Simulation summary

compound  symmetry  system  theory  remark  result  experiment
trigonal LaScIn₂O₆  P3̄m1  -  MACE-MPA-0+D3(BJ) (machine-learned potential)  -  wavenumber of the lowest-lying optical phonon at the Brillouin zone centre (negative if imaginary) -105.1 cm^-1  -
Ag3Au3Sn2  R-3m  on the lattice of Ag3Cu3Sn2  DFT-PBE  -  average nearest-neighbour interatomic distance 2.791 Å; average nearest-neighbor distance at the 8-coordinate Au site 2.801 Å  -
hexagonal La₂AlAs₃  P6̄m2  0.5 GPa  DFT-PBEsol  -  density of electronic states g(E) within roughly 0.2 eV on either side of the Fermi level 0.510 states/eV per atom  -
trigonal ordered W₀.₅Mo₀.₅S₂  P3̄m1  -  GFN1-xTB (tight binding)  -  V/N 17 A^3/atom  -
cubic thulium nitride  Fm3̄m  -  SCAN  -  magnetic moment per atom 1.0 μB per atom  -
monoclinic Ti₂VCN₂  C2/m  -1.5% biaxial strain parallel to (100), zero out-of-plane strain  PW91  -  density of electronic states g(E) within roughly 0.4 eV on either side of the Fermi level 0.425 states/eV per atom  -
trigonal MnNiAs₂  P3̄m1  (0001) biaxial strain, ε = -2.4%  DFT-PBE  not the ground state  V/N 15 A^3/atom  -
rhombohedral Li₂TiMoO₆  R3  at the lattice parameters of Li₂HfMoO₆  DFT-PBE  -  wavenumber of the lowest-lying optical phonon at the Brillouin zone centre (negative if imaginary) 141.8 cm^-1; average ε∞ 5.481; isotropically averaged refractive index n(λ → ∞) 2.341; birefringence (ne − no) -0.160  -
tetragonal Mn₄IrSi₇  I4̄m2  -  DFT-PBE  -  formation energy per atom -0.2 eV/atom  -
monoclinic zirconium trisulfide  P2₁/m  +2% biaxial strain parallel to (001), zero out-of-plane strain  GFN1-xTB (tight binding)  doubtful: it relaxed to a cell whose proportions differ from the given one's by over 8%  calculated lowest direct bandgap 1.178 eV  unstrained ZrS3 (ZrSe3 type, P21/m): smallest direct gap 2.57 eV (single crystal, E perpendicular to b, optical absorption)
rhombohedral FeRu  R3̄m  -  DFT-PBEsol  not the ground state  formation energy per atom 0.2 eV/atom  -
monoclinic AlB₃N₄  C2/m  (001) biaxial strain, ε = +0.5%  rVV10  -  calculated lowest direct bandgap 2.815 eV  -
Sn₂VSe₆  -  ultrathin sheet, under an in-plane biaxial strain of +0.75%  DFT-PBE  -  magnetic moment per atom 0.1 μB per atom  -
LiAlH4  P-43m  +1.5% biaxial strain in the (110) plane  DFT-PBEsol  -  wavenumber of the lowest-lying optical phonon at the Brillouin zone centre (negative if imaginary) 223.0 cm^-1; average ε∞ 3.366  -
monoclinic RuNi₂Cu₂  C2/m  (100) biaxial strain, ε = +3%  DFT (LDA)  -  density of electronic states g(E) within roughly 0.2 eV on either side of the Fermi level 1.551 states/eV per atom; spin polarisation near the Fermi level -5.25 %; highest spin moment of any atom 0.293 μB  -
aluminum arsenide  -  -  PBE+D3(BJ)  -  calculated band-gap energy 1.5 eV  band gap 2.15 eV (300 K)